Simulation summary

| compound | space group | case | functional | remark | result |
|---|---|---|---|---|---|
| Ti-alloyed polar Pca2₁ HfO2 with Ti on 6.25% of cation sites | - | (001) film at 0% biaxial strain, one quasi-random Hf30Ti2O64 cell, uniform polarization reversal through the tetragonal structure | DFT-LDA | not checked against measurements | switching barrier 74.2 meV per formula unit; energy of the reversed state relative to the start, with the dopants left in place 1.9 meV per formula unit; spontaneous polarization (half the charge switched along c) 57.6 μC/cm² |
| 4H-silicon carbide | P6_3mc | vacancy-boron pair (VSi–BSi), in its lowest form at each charge | DFT (r2SCAN) | the spin is unsure; the pair may not be bound; not checked against measurements | relaxation volume (charge -2, Fermi level at the valence band top) -3.5 Å³; relaxation volume (charge -2, Fermi level at the conduction band bottom) -4.2 Å³; slope of the formation energy with tensile biaxial strain in the (001) plane (charge -2, Fermi level at the valence band top) 142 meV/%; slope of the formation energy with tensile strain under uniaxial stress along [100] (charge -2, Fermi level at the valence band top, minimum over orientations) 30 meV/%; slope of the formation energy with tensile strain under uniaxial stress along [100] (charge -2, Fermi level at the valence band top, maximum over orientations) 84 meV/% |
| Co (cobalt) | Fm-3m | [010] step on the (100) surface, unreconstructed, one layer high, from the vicinal (401) surface with terraces 6.9 Å wide | r²SCAN+rVV10 on rescaled PBEsol geometries | such dipoles came out smaller than the few measured ones | step dipole moment per period (positive if it lowers the work function) 0.094 D |
| CH3CH(CH3)OH* dissociation into CH3CH(CH3)O* + H* on the Ru(0001) surface at an acac coverage of 2.5 nm⁻² | - | 1.59 nm² cell, acac: acetylacetonate | harmonic transition-state theory on rev-vdW-DF2 | this method missed its lab check on clean surfaces' barriers; the barrier may be too high, as the path starts above the reactants' lowest state; any barrier to entering the layer is left out; may be too fast, as any rise to the separated fragments isn't counted | log10 of the reaction probability per collision from the gas (300 °C, if the layer doesn't block it) -3.4 |